| crystal | system | functional | remark | minimum Cl jump barrier, charge state +1 [eV] |
|---|---|---|---|---|
| Cl_O in low-density a-InGaZnO4 (5.53 g/cm³) | per-site values, averaged | HSE06 (relaxed in HSE06) | a learned potential made the glass; not checked against measurements; a lower hop is often missed; one hop doesn't show how mobile it is; the sites that gave a value needn't be typical | 0.96 |